DFT results

When the (0001) surface of MgPd3Au3 (P63/m) (9.3 Å film) is calculated with r2SCAN (remark: doubtful), the WF is 4.96 eV. When the (10-10) face of hexagonal Ir1 Rh1 Ta1 (P6_3/mmc, hexagonal) (3.8 Å film) is calculated with HSE06, the WF is 4.27 eV.